crystal  symmetry  method  result
CsBaCrH6  No. 156  r2SCAN shifted to the HSE06 gap  refractive index at long wavelengths 1.85; electronic permittivity 3.43; refractive index at 589 nm 1.90; birefringence at long wavelengths 0.066; birefringence at 589 nm 0.074; Abbe number 24
Sr2GeTe4  No. 40  r2SCAN+rVV10 shifted to the HSE06 gap  refractive index at long wavelengths 2.75; electronic permittivity 7.56; refractive index at 589 nm 3.34; birefringence at long wavelengths 0.102; birefringence at 589 nm 0.176; onset of direct absorption at 1 per μm 2.02 eV
BaCuSi2P3  No. 11  r2SCAN shifted to the HSE06 gap  refractive index at long wavelengths 3.05; electronic permittivity 9.32; refractive index at 589 nm 3.52; birefringence at long wavelengths 0.338; birefringence at 589 nm 0.620; onset of direct absorption at 1 per μm 2.06 eV
Rb2CaCdBr6  P21/c  r2SCAN+rVV10 shifted to the HSE06 gap  refractive index at long wavelengths 1.79; electronic permittivity 3.21; refractive index at 589 nm 1.83; birefringence at long wavelengths 0.003; birefringence at 589 nm 0.003; Abbe number 30
Rb2MnFe(CN)6  No. 166  r2SCAN shifted to the HSE06 gap  refractive index at long wavelengths 1.69; electronic permittivity 2.86; refractive index at 589 nm 1.72; birefringence at long wavelengths 0.023; birefringence at 589 nm 0.025; Abbe number 38
K2C2O4  No. 55  r2SCAN shifted to the HSE06 gap  refractive index at long wavelengths 1.57; electronic permittivity 2.45; refractive index at 589 nm 1.58; birefringence at long wavelengths 0.208; birefringence at 589 nm 0.223; Abbe number 56
Cs2ThBrCl5  No. 107  r2SCAN+rVV10 shifted to the HSE06 gap  refractive index at long wavelengths 1.73; electronic permittivity 2.99; refractive index at 589 nm 1.75; birefringence at long wavelengths 0.011; birefringence at 589 nm 0.013; Abbe number 40
CsNa2NpO5  No. 71  r2SCAN shifted to the HSE06 gap + SOC  refractive index at long wavelengths 1.90; electronic permittivity 3.60; refractive index at 589 nm 1.96; birefringence at long wavelengths 0.042; birefringence at 589 nm 0.018; onset of direct absorption at 1 per μm 2.88 eV
ScPuF6  No. 225  r2SCAN shifted to the HSE06 gap  refractive index at long wavelengths 1.41; electronic permittivity 2.00; refractive index at 589 nm 1.42; Abbe number 65; onset of direct absorption at 1 per μm 4.31 eV; calculated onset above band gap 0.31 eV
K4TlF5  No. 71  r2SCAN shifted to the HSE06 gap  refractive index at long wavelengths 1.56; electronic permittivity 2.43; refractive index at 589 nm 1.58; birefringence at long wavelengths 0.021; birefringence at 589 nm 0.029; Abbe number 33
In2AlCrSe6  No. 15  r2SCAN shifted to the HSE06 gap  refractive index at long wavelengths 2.96; electronic permittivity 8.77; refractive index at 589 nm 3.41; birefringence at long wavelengths 0.122; birefringence at 589 nm 0.466; onset of direct absorption at 1 per μm 1.55 eV
MgCd2As2  No. 164  r2SCAN shifted to the HSE06 gap  refractive index at long wavelengths 3.84; electronic permittivity 14.7; refractive index at 589 nm 4.49; birefringence at long wavelengths 0.262; birefringence at 589 nm 0.375; onset of direct absorption at 1 per μm 0.68 eV
C16H10O10Zn2  No. 2  r2SCAN+rVV10 shifted to the HSE06 gap  refractive index at long wavelengths 1.86; electronic permittivity 3.46; refractive index at 589 nm 1.95; birefringence at long wavelengths 0.491; birefringence at 589 nm 0.620; Abbe number 12
Rb2AgBrCl6  No. 139  r2SCAN+rVV10 shifted to the HSE06 gap  refractive index at long wavelengths 3.78; electronic permittivity 14.3; birefringence at long wavelengths 2.488; birefringence at 589 nm 0.235; onset of direct absorption at 1 per μm 0.77 eV; calculated onset above band gap 0.04 eV
Ca2ScSbO6  P21/c  r2SCAN shifted to the HSE06 gap  refractive index at long wavelengths 1.90; electronic permittivity 3.60; refractive index at 589 nm 1.93; birefringence at long wavelengths 0.011; birefringence at 589 nm 0.012; Abbe number 46
Cs2U(BO3)2  R-3m  r2SCAN+U shifted to the HSE06 gap  refractive index at long wavelengths 1.74; electronic permittivity 3.04; refractive index at 589 nm 1.77; birefringence at long wavelengths 0.089; birefringence at 589 nm 0.097; Abbe number 45
Tl2SnGeCl6  No. 8  r2SCAN+rVV10 shifted to the HSE06 gap  refractive index at long wavelengths 2.04; electronic permittivity 4.18; refractive index at 589 nm 2.13; birefringence at long wavelengths 0.053; birefringence at 589 nm 0.062; Abbe number 15
TlAg2VS4  I-42m  r2SCAN shifted to the HSE06 gap  refractive index at long wavelengths 3.44; electronic permittivity 11.9; refractive index at 589 nm 2.80; birefringence at long wavelengths 0.132; birefringence at 589 nm 1.123; onset of direct absorption at 1 per μm 0.82 eV
SrCuMg(PO4)2  No. 2  r2SCAN shifted to the HSE06 gap  refractive index at long wavelengths 1.66; electronic permittivity 2.74; refractive index at 589 nm 1.67; birefringence at long wavelengths 0.057; birefringence at 589 nm 0.064; Abbe number 61
Ca6Bi2AsP  P21/c  r2SCAN shifted to the HSE06 gap + SOC  refractive index at long wavelengths 3.05; electronic permittivity 9.30; refractive index at 589 nm 3.96; birefringence at long wavelengths 0.087; birefringence at 589 nm 0.080; onset of direct absorption at 1 per μm 1.28 eV
KPb2YBr8  P2/m  r2SCAN shifted to the HSE06 gap + SOC  refractive index at long wavelengths 2.01; electronic permittivity 4.04; refractive index at 589 nm 2.11; birefringence at long wavelengths 0.053; birefringence at 589 nm 0.059; Abbe number 13
NaLiCd2Cl6  No. 146  r2SCAN shifted to the HSE06 gap  refractive index at long wavelengths 1.78; electronic permittivity 3.17; refractive index at 589 nm 1.81; birefringence at long wavelengths 0.005; birefringence at 589 nm 0.005; Abbe number 34
gamma-LiBO2  -  r2SCAN shifted to the HSE06 gap  refractive index at long wavelengths 1.65; electronic permittivity 2.72; refractive index at 589 nm 1.66; birefringence at long wavelengths 0.009; birefringence at 589 nm 0.010; Abbe number 110
Rb4Mg3Br10  I4/mmm  r2SCAN+rVV10 shifted to the HSE06 gap  refractive index at long wavelengths 1.76; electronic permittivity 3.08; refractive index at 589 nm 1.79; birefringence at long wavelengths 0.001; birefringence at 589 nm 0.002; Abbe number 35
LiZn(CO3)(OH)  No. 31  r2SCAN shifted to the HSE06 gap  refractive index at long wavelengths 1.58; electronic permittivity 2.49; refractive index at 589 nm 1.59; birefringence at long wavelengths 0.136; birefringence at 589 nm 0.142; Abbe number 65
KLiTiF6  No. 149  r2SCAN shifted to the HSE06 gap  refractive index at long wavelengths 1.46; electronic permittivity 2.13; refractive index at 589 nm 1.47; birefringence at long wavelengths 0.004; birefringence at 589 nm 0.004; Abbe number 55
LuScO3  No. 62  r2SCAN shifted to the HSE06 gap  refractive index at long wavelengths 2.01; electronic permittivity 4.06; refractive index at 589 nm 2.05; birefringence at long wavelengths 0.048; birefringence at 589 nm 0.050; Abbe number 46
Tl5Nb2S4Br9  Immm  r2SCAN+rVV10 shifted to the HSE06 gap  refractive index at long wavelengths 2.34; electronic permittivity 5.47; refractive index at 589 nm 2.47; birefringence at long wavelengths 0.125; birefringence at 589 nm 0.173; onset of direct absorption at 1 per μm 3.09 eV
YAsO4  No. 14  r2SCAN shifted to the HSE06 gap  refractive index at long wavelengths 1.84; electronic permittivity 3.40; refractive index at 589 nm 1.87; birefringence at long wavelengths 0.063; birefringence at 589 nm 0.067; Abbe number 54
cubic CsSnI3  No. 221  r2SCAN+rVV10 shifted to the HSE06 gap  refractive index at long wavelengths 2.93; electronic permittivity 8.59; refractive index at 589 nm 2.77; onset of direct absorption at 1 per μm 0.55 eV; calculated onset above band gap 0.06 eV; onset of direct absorption at 10 per μm 1.54 eV
C20H16Cl2O4  No. 2  r2SCAN+rVV10 shifted to the HSE06 gap  refractive index at long wavelengths 1.82; electronic permittivity 3.31; refractive index at 589 nm 1.89; birefringence at long wavelengths 0.530; birefringence at 589 nm 0.651; Abbe number 12
SrLaCuTe3  No. 63  r2SCAN+rVV10 shifted to the HSE06 gap  refractive index at long wavelengths 2.81; electronic permittivity 7.91; refractive index at 589 nm 3.28; birefringence at long wavelengths 0.071; birefringence at 589 nm 0.059; onset of direct absorption at 1 per μm 1.95 eV